Simulation summary

compound, space group, system, experimental value, method, net magnetic moment [μB/atom]
barium chromium fluoride BaCrF₆, "R3̄m, no. 166", spins ferromagnetic, -, GGA-PBEsol, 0.25
VAu₄ intermetallic, "C2/m, no. 12", +3.6% shear strain between [010] and [100], "unstrained VAu4 (I4/m): saturation moment per atom 0.2 μB (approximate, one of several experimental values)", AM05, 0.00